DFT results

When the (10-11) surface of Au2Sn3 (R-3c) (8.8 Å film) is calculated with PET-MAD-S 1.6 (machine-learned potential), the γ_surf is 0.53 J/m^2.

We ran DFT (PBEsol) on the (100) surface of Ta4Mn (I4/m) (10.8 Å film) and found that its γ_surf is 3.05 J/m^2.

We ran DFT (r2SCAN) on Mg2Tl (10-10) (P-62m, no. 189) (14.1 Å thick) and found that its γ_surf is 0.63 J/m^2.

We ran PBEsol+D3(BJ) on Mg2Ga (0001) (P63/mmc, no. 194) (14.4 Å thick) (remark: doubtful: it includes the strain energy of another functional's geometry) and found that its γ_surf is 0.94 J/m^2.

When BeCd2O3 (110) (Cmc21, no. 36) (10.0 Å thick) is calculated with DFT (PBEsol), the γ_surf is 1.79 J/m^2.

We ran PET-MAD-S 1.6 (machine-learned potential) on Mg2YAs2 (0001) (P-3m1, no. 164) (13.7 Å thick) and found that its γ_surf is 0.72 J/m^2.

We ran PET-MAD-S 1.6 (machine-learned potential) on the (100) surface of MgIn2Ga2 (P4/mbm) (10.8 Å film) and found that its γ_surf is 0.56 J/m^2.

When CaRhGa3 (100) (I4mm, no. 107) (10.5 Å thick) is calculated with DFT (PBEsol), the γ_surf is 1.09 J/m^2.

We ran BEEF-vdW on MgPtO3 (11-20) (R3c, no. 161) (7.7 Å thick) (remark: doubtful: it includes the strain energy of another functional's geometry) and found that its γ_surf is 1.78 J/m^2.

We ran hybrid DFT (HSE06) on the (010) surface of Mo3GeSi5 (Imm2) (9.6 Å film) (remark: doubtful: it includes the strain energy of another functional's geometry) and found that its γ_surf is 3.13 J/m^2.

When SrNiCu2 (11-20) (R-3m, no. 166) (4.1 Å thick) is calculated with DFT (r2SCAN), the γ_surf is 1.19 J/m^2.

When the (001) surface of TiMnSb (P4/nmm) (12.1 Å film) is calculated with PET-OMat-S (machine-learned potential), the γ_surf is 0.38 J/m^2.

When the (101) surface of Nb3B2 (P4/mbm) (4.3 Å film) is calculated with DFT (PBEsol), the γ_surf is 3.57 J/m^2.

We ran MACE-MPA-0 (machine-learned potential) on NbPt2 (110) (I4/mmm, no. 139) (11.9 Å thick) and found that its γ_surf is 1.72 J/m^2.

We ran rMS-RPBEl on TiW2Mn (110) (F-43m, no. 216) (6.5 Å thick) (remark: doubtful: it includes the strain energy of another functional's geometry) and found that its γ_surf is 2.89 J/m^2.

When the (100) surface plane of lanthanum oxide bromide (LaOBr) (P4/nmm, no. 129) (12.3 Å thick) is calculated with DFT (r2SCAN), the γ_surf is 0.73 J/m^2.

We ran vdW-DF-cx on Ti5Si (100) (Cmmm, no. 65) (9.8 Å thick) (remark: doubtful: it includes the strain energy of another functional's geometry) and found that its γ_surf is 2.14 J/m^2.

When the (10-10) surface of Fe6SiGe2 (P-62m) (5.6 Å film) is calculated with PBEsol+SOC, the γ_surf is 2.09 J/m^2.

We ran r²SCAN+D3(BJ) on the (11-20) surface of Sc2N (P63mc) (9.6 Å film) (remark: doubtful: the cells may differ in a second way, such as a distortion that only some of them made, so their differences needn't come from the stated change) and found that its γ_surf is 2.01 J/m^2.

We ran hybrid DFT (HSE06) on V2CrMn (110) (Fm-3m, no. 225) (6.1 Å thick) (remark: doubtful: it includes the strain energy of another functional's geometry) and found that its γ_surf is 3.65 J/m^2.

We ran DFT (r2SCAN) on Hg3ZnTe4 (11-20) (R3m, no. 160) (6.8 Å thick) and found that its γ_surf is 0.18 J/m^2.

When the (100) surface of UCuAs2 (P4/nmm) (5.9 Å film) is calculated with PET-OMat-S (machine-learned potential), the γ_surf is 1.19 J/m^2.

When Mg3CuAl3Ge2 (10-10) (P-62m, no. 189) (11.6 Å thick) is calculated with hybrid DFT (HSE06) (remark: doubtful: it includes the strain energy of another functional's geometry), the γ_surf is 0.83 J/m^2.

When HfPdIn (10-10) (P-62m, no. 189) (13.1 Å thick) is calculated with r²SCAN+SOC (remark: doubtful: it includes the strain energy of another functional's geometry), the γ_surf is 1.78 J/m^2.

We ran PET-MAD-S 1.6 (machine-learned potential) on MgCdS2 (010) (Cm, no. 8) (10.2 Å thick) and found that its γ_surf is 0.58 J/m^2.

When CoPtCu2 (110) (P4mm, no. 99) (5.6 Å thick) is calculated with MACE-MPA-0 (machine-learned potential), the γ_surf is 1.68 J/m^2.

When the (101) surface of Nb5WMo4 (P4/mmm) (12.5 Å film) is calculated with BEEF-vdW (remark: doubtful: it includes the strain energy of another functional's geometry), the γ_surf is 3.17 J/m^2.

When Ti4IrAu (110) (P4/mmm, no. 123) (8.6 Å thick) is calculated with vdW-DF-C09 (remark: doubtful: it includes the strain energy of another functional's geometry), the γ_surf is 2.56 J/m^2.

We ran optB88-vdW on Sc2Ta3C4 (001) (C2/m, no. 12) (13.7 Å thick) (remark: doubtful: it includes the strain energy of another functional's geometry) and found that its γ_surf is 1.85 J/m^2.

When CdZnS2 (010) (Pmc21, no. 26) (13.8 Å thick) is calculated with PET-OMat-S (machine-learned potential), the γ_surf is 0.36 J/m^2.

We ran hybrid DFT (HSE06) on FeRh2Sn (100) (I4/mmm, no. 139) (4.1 Å thick) (remark: doubtful: it includes the strain energy of another functional's geometry) and found that its γ_surf is 1.85 J/m^2.

When BeZn3Se4 (11-20) (R3m, no. 160) (3.9 Å thick) is calculated with DFT (PBEsol), the γ_surf is 0.33 J/m^2.